Simulation summary

Ti3GaN (Pm-3m) by r²SCAN → mean atomic volume 13.7 Å³ per atom
Hf3O2 (R-3c) by r²SCAN → calculated bandgap energy 0.00 eV